Simulation summary

triclinic CuWO4 (space group P-1) by Hartree-Fock (remark: not the ground state) → calculated occupied-unoccupied gap 13.45 eV
ordered KLiS$_{0.5}$Se$_{0.5}$ (space group P4mm), point defect As$_\text{S}$, 1-in-4 replacement by PBEsol → net μ$_{spin}$ per cell 1 μB, maximum local spin moment 0.418 μB
BaIn$_3$Bi$_2$(110) surface (space group C2/m), t$_{film}$ = 15.9 Å by HSE06 → D(E) averaged from about 0.2 eV below to about 0.2 eV above E$_F$ 0.285 states/eV per atom
ordered LaGa$_{0.5}$Al$_{2.5}$(010) surface (space group Amm2), t$_{film}$ = 9.9 Å by PBEsol (remark: doubtful) → D(E) averaged from about 0.2 eV below to about 0.2 eV above E$_F$ 0.651 states/eV per atom
MgNiSi (space group P4/nmm), point defect Au$_\text{Ni}$, 1-in-8 replacement by HSE06 → D(E) averaged from about 0.4 eV below to about 0.4 eV above E$_F$ 0.357 states/eV per atom
Ca$_4$AuAgN$_2$(010) surface (space group Amm2), t$_{film}$ = 7.0 Å by HISS → valence band maximum below the vacuum level 3.23 eV
Pt$_2$PdIn$_4$, (10$\bar{1}$1)-cut slab, around 7 Å in thickness, indices relative to the ordered structure's axes, outermost In exchanged for Ga by HSE06 → D(E) averaged from about 0.2 eV below to about 0.2 eV above E$_F$ 0.300 states/eV per atom
Ga$_3$B$_2$P$_3$Sb$_2$(11$\bar{2}$0) surface (space group R3m), t$_{film}$ = 5.6 Å by LDA (remark: doubtful: it includes the strain energy of another functional's geometry) → specific surface energy 0.71 J/m^2